formula; case; theory; remark; ΔE_seg from a substitutional site in bulk RuAl (negative = attractive) [eV]
manganese atom replacing aluminum at the Σ3 [1-10](111) symmetric tilt grain boundary in RuAl of CsCl type; solute on the roomiest Al site, 0.62 nm² of boundary per solute atom; r2SCAN meta-GGA; not checked against measurements; 0.04